We ran r2SCAN meta-GGA on orthorhombic LiCoMnO4 (Imma) and found that its magnetic moment is 0.00 μB per atom. We ran r2SCAN meta-GGA on rhombohedral RbScSe2 (R-3m) and found that its formation energy is -1.85 eV per atom. When the (101) surface of AgAlGeTe4 (I-4) is calculated with r2SCAN meta-GGA (remark: may be polar), the surface energy is 0.43 J/m². We ran r²SCANh on trigonal Sr3ZnAs2O9 (P-3m1) and found that its calculated band gap is 0.95 eV. When rhombohedral magnesium hexafluorosilicate (R-3) is calculated with r2SCAN meta-GGA, the calculated band gap is 8.95 eV. We ran r²SCAN+DMFT at 600 K with a fixed double counting on orthorhombic Co3Al2B2 (Cmmm) and found that its magnetic ions' share of the states at the poorer edge of the gap by DMFT, taken as 0 if there is no gap or a wide band sets it is 0.00 %. When stannite Cu2CdSiTe4 (I-42m) is calculated with HSE06 hybrid DFT, the calculated band gap is 1.32 eV. We ran r2SCAN meta-GGA on YCo2Ge2 (I4/mmm) and found that its bulk modulus is 123 GPa.